DFT results

GaTe, sheet
functional: DFT-HSE06
electron affinity: 3.18 eV